Computed values

Within mBEEF, the point defect V_Ta[0] (5-fold site) in scandium tantalum carbide (Sc₂Ta₃C₄) [C2/m] (cell size N_atoms = 27) is found to have an electronic DOS in a window of about ±0.4 eV centered on the Fermi energy of 0.295 states/eV per atom.
Within WC, the point defect Hᵢ[0] in lanthanum zinc silicide (LaZnSi) [I4₁md] (30-atom supercell, referenced to the pure elements) (remark: doubtful: it includes the strain energy of another functional's geometry) is found to have an energy of formation of -0.93 eV.
Within HSE, the point defect Al_Ga[0] (site 4 of 4) in indium gallium aluminum nitride (InGa₄Al₃N₈) [Cm] (cell size N_atoms = 32) is found to have a calculated largest spacing between adjacent energy levels near the Fermi level of 3.233 eV and a calculated energy gap between occupied and unoccupied states of 3.233 eV.
Within HSE, a film with its surfaces parallel to the (100) planes of strontium palladium gold arsenide (SrPdAuAs₂) (around 9 Å in thickness, indices relative to the ordered structure's axes, outermost Au exchanged for Cu) is found to have a calculated energy band gap of 0.00 eV.